When HfO2 (Pca2₁) ((011) film, εxx = εyy = -1%, lowest unconstrained switching pathway found, 32 f.u. switched) is calculated with DFT (r2SCAN) (remark: not checked against measurements), the energy barrier for polarization reversal is 36.5 meV per formula unit. When CaGe [Cmcm] (r2SCAN structure, axes c < a < b) is calculated with r2SCAN + spin-orbit coupling + Boltzmann transport with a constant mean free path (remark: the same calculation in r2SCAN missed its lab check; the mean Hall coefficient's sign depends on the scattering that is assumed; so anisotropic that a polycrystal's value can lie far from the mean), the low-field Hall coefficient R0 for H ∥ a at T = 295 K is -11.9 ×10⁻¹⁰ m³/C, the ordinary low-field Hall coefficient RH for B ∥ b at 295 K (negative for electrons) is 5.54 ×10⁻¹⁰ m³/C, the 295 K low-field ordinary Hall coefficient (B along c, electrons negative, holes positive) is -3.19 ×10⁻¹⁰ m³/C and the ordinary RH at 295 K (low-field limit, directional average, negative if electron-like) is -3.20 ×10⁻¹⁰ m³/C.